Sr2AgN (Cmcm) / DFT-r2SCAN / B0 44 GPa
CsMnP4O12 (P21) / r²SCAN+U / B0 36 GPa
D019 Mn3Ga (P63/mmc) / DFT-r2SCAN / B0 86 GPa
CuTiPSe5 (P-1) / r²SCAN+rVV10 / B0 24 GPa
Au6Ba2InSi (R-3m, rhombohedral) / DFT-r2SCAN / B0 71 GPa
AlHfIr2Sr (I-4m2, tetragonal) / DFT-r2SCAN / B0 123 GPa
Fe2Si2Zr (I4/mmm, tetragonal) / DFT-r2SCAN / B0 161 GPa
Ge3Ni5Y (Pnma, orthorhombic) / DFT-r2SCAN / B0 160 GPa
Al6CaY2 (P6/mmm, hexagonal) / DFT-r2SCAN / B0 68 GPa
La2Cu3Au (Fmmm) / DFT-r2SCAN / B0 77 GPa
Mg4N2S (Cmcm, orthorhombic) / DFT-r2SCAN / B0 103 GPa
La9MgIn2 (P4/mmm) / DFT-r2SCAN / B0 34 GPa
monoclinic CrF3K / r²SCAN+U / B0 55 GPa
Al3Rh2Sr (Cmcm, orthorhombic) / DFT-r2SCAN / B0 100 GPa
La5IrSe4 (I4/mmm) / r²SCAN+rVV10 / B0 73 GPa
Sr2InNbO6 (C2/m) / DFT-r2SCAN / B0 159 GPa
A-type Pr2O3 (P-3m1) / DFT-r2SCAN / B0 130 GPa
Au2CaMgZn2 (P-3m1, trigonal) / DFT-r2SCAN / B0 69 GPa
P2Se3 (P2_1/c, monoclinic) / r²SCAN+rVV10 / B0 19 GPa
BaCuO7Te2 (Ama2, orthorhombic) / DFT-r2SCAN / B0 90 GPa
Bi4MgRh2 (R-3m, rhombohedral) / r²SCAN+rVV10 / B0 80 GPa
AuLa4Rh2 (I-42d, tetragonal) / DFT-r2SCAN / B0 57 GPa
KO13P4Ta (P2_12_12_1, orthorhombic) / DFT-r2SCAN / B0 34 GPa
BaMg9Zn2 (I4_1/amd, tetragonal) / DFT-r2SCAN / B0 38 GPa